{"compound": "Nb5Si3", "space_group": "Fmmm", "system": "Zn substituting for Nb (site 3 of 3), 1 in 20", "method": "optB86b-vdW", "DOS near EF (about ±0.4 eV) [states/eV per atom]": 0.409}
{"compound": "ordered Zr₀.₇₅Ti₀.₂₅Te₂", "space_group": "C2/m, #12", "system": "neutral V_Zr center (site 1 of 2), periodic cell with 24 atoms", "method": "SOGGA", "DOS near EF (about ±0.4 eV) [states/eV per atom]": 0.559}
{"compound": "D022 titanium trialuminide", "system": "Mn_Ti center, sublattice concentration 1/9", "method": "HISS", "DOS near EF (about ±0.4 eV) [states/eV per atom]": 0.311, "spin polarization P close to the Fermi level [%]": -9.56, "maximum local spin moment [μ_B]": 3.782}
{"compound": "Sn₇Pd₅", "space_group": "I4mm, #107", "system": "In_Sn center (site 2 of 3), sublattice concentration 1/21", "method": "r²SCAN+D3(BJ)", "DOS near EF (about ±0.4 eV) [states/eV per atom]": 0.335}
{"compound": "Sc₁₀SbAs₇Se₂", "space_group": "Pm, #6", "method": "DFT (r2SCAN)", "DOS near EF (about ±0.4 eV) [states/eV per atom]": 0.261, "mixing energy relative to Sc₅Sb₄Se and Sc₅As₄Se in the I4/m structure [meV atom⁻¹]": 13.93}
{"compound": "HfZrTi4N6", "space_group": "P3m1", "method": "TM", "DOS near EF (about ±0.4 eV) [states/eV per atom]": 0.399}
{"compound": "Cu₂GeS₃ (copper germanium sulfide)", "space_group": "Imm2, #44", "system": "Bi_Cu center, sublattice concentration 1/10", "method": "DFT-PBEsol", "DOS near EF (about ±0.4 eV) [states/eV per atom]": 0.166}
{"compound": "β-hafnium", "method": "DFT-PBEsol", "DOS near EF (about ±0.4 eV) [states/eV per atom]": 1.828, "single-crystal elastic constant C11 [GPa]": 81.42, "single-crystal elastic constant C12 [GPa]": 120.2, "single-crystal elastic constant C44 [GPa]": 54.29}
{"compound": "Fe₄TaSc", "space_group": "F4̄3m, #216", "system": "neutral Cᵢ center, periodic cell with 24 atoms", "method": "r²SCAN+rVV10", "DOS near EF (about ±0.4 eV) [states/eV per atom]": 0.562, "spin polarization P close to the Fermi level [%]": -7.01, "cell spin magnetic moment [μ_B]": 28.47, "maximum local spin moment [μ_B]": 2.548}
{"compound": "AgPd₂Sr₂", "space_group": "P4/mbm, #127", "system": "Zn_Pd center, sublattice concentration 1/12", "method": "r²SCAN+rVV10", "DOS near EF (about ±0.4 eV) [states/eV per atom]": 0.418}
{"compound": "ZnCuAgY₃Mg₃", "space_group": "P6̄, #174", "system": "neutral Mg_Y center, periodic cell with 27 atoms", "method": "r²SCAN+D3(BJ)-ATM", "DOS near EF (about ±0.4 eV) [states/eV per atom]": 0.723}
{"compound": "SnAgGe₂Te₄", "space_group": "P2/m, #10", "method": "DFT-PBEsol", "DOS near EF (about ±0.4 eV) [states/eV per atom]": 0.387}
{"compound": "Al₅PdY", "space_group": "P4/mmm, #123", "system": "neutral Hᵢ center, periodic cell with 28 atoms", "method": "optB86b-vdW", "DOS near EF (about ±0.4 eV) [states/eV per atom]": 0.289}
{"compound": "GaPd₄La", "space_group": "Cmmm, #65", "system": "Sn_Ga center, doped with 12.5% tin", "method": "TM", "DOS near EF (about ±0.4 eV) [states/eV per atom]": 0.388}
{"compound": "Ga₅N₄As", "space_group": "R3m, #160", "system": "P_N center (site 2 of 4), sublattice concentration 1/16", "method": "AM05", "DOS near EF (about ±0.4 eV) [states/eV per atom]": 0.092}
{"compound": "NiB", "space_group": "Cmcm", "system": "S substituting for B, 1 in 12", "method": "DFT-PBEsol", "DOS near EF (about ±0.4 eV) [states/eV per atom]": 0.403}